Computed values

junction between InAs and In0.25Al0.75Sb on InAs(001) by HSE06 + SOC → band offset CBM(In0.25Al0.75Sb) − CBM(InAs) 1.35 eV, band offset VBM(InAs) − VBM(In0.25Al0.75Sb) -0.426 eV, calculated band gap of InAs 0.300 eV, calculated band gap of In0.25Al0.75Sb 1.23 eV
RuP2(101)/FeP2(101) by r2SCAN+rVV10 with HSE06 band edges → band offset VBM(RuP2) − VBM(FeP2) 0.509 eV, band offset CBM(RuP2) − CBM(FeP2) -0.0595 eV
rhombohedral Al2O3(0001) deposited on ZnPtF6(01-12) by r2SCAN+rVV10 → W_sep 0.752 J m-2, shortest interatomic distance across the interface 1.72 Å, dipole potential step across the interface -1.33 eV
junction between Al0.625Ga0.375N and In0.0625Al0.9375N on AlN(10−10) by HSE06 + SOC → band offset CBM(In0.0625Al0.9375N) − CBM(Al0.625Ga0.375N) 0.119 eV, calculated band gap of Al0.625Ga0.375N 4.71 eV, calculated band gap of In0.0625Al0.9375N 5.04 eV
junction between In0.625Ga0.375As and Al0.375Ga0.625As0.5Sb0.5 on In0.125Al0.875As(001) by HSE06 + SOC → band offset CBM(Al0.375Ga0.625As0.5Sb0.5) − CBM(In0.625Ga0.375As) 0.894 eV, band offset VBM(In0.625Ga0.375As) − VBM(Al0.375Ga0.625As0.5Sb0.5) -0.247 eV, calculated band gap of In0.625Ga0.375As 0.583 eV, calculated band gap of Al0.375Ga0.625As0.5Sb0.5 1.23 eV
KY2NiC5 (space group Pmn21), partner: Mg(0001) by r2SCAN+rVV10 → interfacial adhesion work W_adh with Mg(0001) at the r²SCAN+rVV10 level 0.40 J m-2, wetting ratio with the magnesium (0001) surface calculated using r2SCAN with the rVV10 van der Waals correction 0.28, interfacial energy γ with the magnesium (0001) surface calculated using r2SCAN+rVV10 0.68 J m-2
Ir(001)–Ga2O3(010) (β-gallia type) interface by r2SCAN+rVV10 → interface distance d_int 1.53 Å
ZrS2 on Mo0.25W0.75Se2 by HSE06 with r2SCAN's spin-orbit shift → calculated band gap of Mo0.25W0.75Se2 1.74 eV, calculated band gap of ZrS2 1.98 eV
K3Mo4O12 (space group Im-3m) by r²SCAN → E_f -2.2 eV per atom
MoTeS/Mo0.5W0.5Te2 heterobilayer by r2SCAN+rVV10 with HSE06 band edges (remark: this method failed a lab check: barrier for holes) → band offset VBM(Mo0.5W0.5Te2) − VBM(MoTeS) 1.16 eV
Im-3m Mo(110) on I-42d CuAlS2(101) by r2SCAN+rVV10 with HSE06 band edges (remark: this method failed a lab check: a barrier's change between two metals on one substrate) → n-type Schottky barrier 1.59 eV, p-type Schottky barrier 1.55 eV
F-43m InP(110) on F-43m GaSb(110) by r2SCAN+rVV10 with HSE06 band edges → band offset VBM(InP) − VBM(GaSb) -1.06 eV, band offset CBM(InP) − CBM(GaSb) -0.296 eV